First-principles data

[RPBE//r2SCAN+rVV10] CoCl2(10-14) with one added CoCl2 unit, reaction Co* + 2 Cl* + CH4(g) → CoCl(CH3)(g) + HCl(g) at the added Co atom (originally bonded to 4 Cl), 1.49 nm² cell (remark: r2SCAN+rVV10 missed its lab check on which materials etch; its electronic state is in doubt): overall reaction energy, normalised to the number of atoms removed = 2.20 eV
[LAK on r2SCAN geometries] amorphous InGaZnO4 cooled from the melt at 270 K/ps, O atom (bonded to 3 In and 1 Zn; 2.47 Å from the defect) at an O vacancy (charge +2; the missing O was bonded to 3 In and 1 Ga; nearest metals In at 2.2 Å, In at 2.3 Å, Ga at 2.3 Å, In at 2.7 Å and In at 3.4 Å) (remark: such values missed their lab check; a learned potential made the glass; the structure isn't a minimum in HSE06): ¹⁷O quadrupole coupling constant (C_Q) = 2.62 MHz
[r²SCAN] amorphous In-Ga-Zn-O (In:Ga:Zn = 10:1:1), O atom (neighbours Ga at 1.88 Å (which has 5 O), In at 2.18 Å (5 O), In at 2.31 Å (7 O); 2.91 Å from the defect) at an O vacancy holding two H (charge 0; as two H on metals; the missing O was bonded to 3 In and 1 Zn; nearest metals In at 2.1 Å, In at 2.2 Å, Zn at 2.3 Å, In at 3.1 Å and In at 3.2 Å) (remark: not checked against measurements; a learned potential made the glass; with the core hole its sign may differ): initial-state O 1s core-level binding energy shift relative to the O average in the defect-free film = -0.58 eV, initial-state O 1s core-level binding energy shift relative to the same atom in the defect-free structure = -0.89 eV
[harmonic transition-state theory on r2SCAN+rVV10//rev-vdW-DF2] the reaction Mo(NH3)(CO)* → Mo(NH2)(CO)* + H* on Mo/N-terminated β-Mo2N(001) (remark: the same calculation in rev-vdW-DF2 missed its lab check on barriers): decadic logarithm of the forward rate coefficient in s⁻¹ at 200 °C = 2.3, decadic logarithm of the forward rate coefficient in s⁻¹ at 300 °C = 3.9, decadic logarithm of the forward rate coefficient in s⁻¹ at 400 °C = 5.1, log₁₀(k_−1/s⁻¹), reverse step, per site with θ = 1 for each reacting adsorbate, T = 300 °C = -3.9
[RPBE//rev-vdW-DF2] CH3NCH2 adsorbed on Si-terminated C54-TiSi2(111) (remark: the same calculation in rev-vdW-DF2 missed its lab check on binding energies): harmonic ΔG_ads at 200 °C, 10 Pa = 0.63 eV, harmonic ΔG_ads at 300 °C, 10 Pa = 0.91 eV, harmonic ΔG_ads at 400 °C, 10 Pa = 1.18 eV
[r2SCAN+rVV10] a-Si3N4 surface bearing 4.3 NH2 groups and 4.3 NH groups per nm², reaction C2F3O2* + H* → CF3COOH at a full inhibitor layer of CF3COOH (bound by CF3COOH + NH2* → C2O2F3* + NH3; 3.4 per nm²), 1.16 nm² surface unit cell (remark: its edge-sharing tetrahedra may be unusually reactive; one patch of a glass that a learned potential made; the slab has a lower form): length of the N-Si bond created by the reaction, measured in the product = 1.80 angstrom
[PBEsol on r2SCAN+rVV10 geometries] free-standing brookite TiO2(001) slab with 6 cation layers, Miller indices referred to a 9.2 × 5.4 × 5.1 Å cell, 5 H2O adsorbed per 50 Å² surface cell on each side (remark: the same calculation in r2SCAN+rVV10 missed its lab check): surface energy per unit area (mean of both faces, relative to the crystal and free H2O at 0 K) = -0.52 J/m2, adsorption energy per H2O relative to the bare film (negative if favorable) = -0.968 eV
[r2SCAN + transition-state theory with a kT/h prefactor] host Hf-O bond close to the interface of an amorphous HfO2 film on amorphous InGa3Zn2O8, 1.7 Å into the amorphous HfO2 from interface 1, total charge 0, reaction: Hf-O + H2 → Hf-H + H-O (remark: one path at one site in one model; not checked against measurements): log10 of the forward rate constant (s⁻¹) from the ZPE-corrected barrier at 125 °C = -3.6, log10 of the forward rate constant (s⁻¹) from the ZPE-corrected barrier at 400 °C = 3.4, log10(k_rev/s⁻¹) with zero-point energy correction at 125 °C = 6.4, log10(k_rev/s⁻¹) with zero-point energy correction at 400 °C = 9.3
[ωB97M-V//PBE0-D3(BJ)] gas-phase reaction Cu(OtBu) → Cu(OH) + Me2C=CH2 (remark: not checked against measurements): reaction enthalpy at 298 K = 58.3 kJ/mol, reaction free energy at 298 K and 1 bar = 8 kJ/mol, reaction free energy at 500 K and 1 bar = -28 kJ/mol, reaction free energy at 700 K and 1 bar = -63 kJ/mol
[RPBE ΔSCF on r2SCAN+rVV10 geometries] Rh(111) (clean surface), C atom (in C4MoO4; bonded to O and Mo; one of 2 alike) of reacted Mo(CO)6 (split into C4MoO4 (on Rh) and 2 × CO (on Rh)), areal coverage of 1.01 per square nanometer (remark: not checked against measurements; other products may be lower): C 1s core-level shift (work function of the adsorbate-free surface added) with respect to C bound to O and Mo in gaseous molybdenum hexacarbonyl = -3.12 eV
[rev-vdW-DF2] Ir(cod) adsorbed on Si-terminated IrSi(011) (axes b < a < c), cod: 1,5-cyclooctadiene: shortest Ir–Si bond length between adsorbate and surface = 2.33 angstrom, shortest adsorbate-surface Ir-Ir bond length = 2.77 angstrom, d_max(Ir-C) within the adsorbate = 2.22 angstrom, d_max(C-C) within the adsorbate = 1.54 angstrom
[r2SCAN+rVV10 on rescaled PBEsol geometries] Cu [Fm-3m], foreign Mn atom on the (111) crystal face, unreconstructed vicinal (557), A-type steps, 12.4 Å terraces, Mn substituting for a mid-terrace surface Cu atom, one per 7.6 Å of step length: μ(Mn) = 4.1 Bohr magnetons
[rev-vdW-DF2//r2SCAN+rVV10] CF2 adsorption on the bare alpha-quartz SiO2(0001) slab capped by siloxane bridges, molecular adsorbate, areal density 0.70 nm⁻² (remark: not checked against measurements): binding energy to the surface (negative if bound) = -0.15 eV
[LAK on r2SCAN geometries] amorphous In-Ga-Zn oxide (In:Ga:Zn = 2:1:3), Zn atom (neighbours O at 1.92, 2.01 and 2.13 Å; H at 1.59 Å; nearest metal Zn at 2.86 Å; 1.59 Å from the defect) at interstitial H (charge -1; as H on metal; nearest metals Zn at 1.6 Å, Zn at 1.7 Å, In at 2.9 Å, In at 3.1 Å and Zn at 3.3 Å) (remark: such values missed their lab check; a learned potential made the glass; usually not the lowest form at this charge): C_Q(⁶⁷Zn) = 25.8 MHz, electric-field-gradient (EFG) asymmetry η = 0.77
[scalar-relativistic LDA] isolated system of one neutral nitrogen atom and one neutral silicon atom, lowest-lying state found, unrestricted orbitals (remark: unlike r2SCAN's): number of excess majority-spin electrons at a distance of 0.1 Å = 1
[r2SCAN+rVV10] bare NiSi(010), in the setting Pnma, whose b is the shortest axis, C atom (bonded to O and Co, and to Ni of the surface) of intact adsorbed CoCp(CO)2, coverage 0.89 per nm² (remark: the thin slab distorts; the surface is metastable, as it has a lower form; partly dissociated, with a bond stretched by over 18%; a bond of the surface opens): carbon–oxygen bond length = 1.16 angstrom, carbon–cobalt bond length = 1.91 angstrom, C–Ni bond length to the surface = 1.90 angstrom, height h above the top non-H atom of the adsorbate-free slab = 1.9 angstrom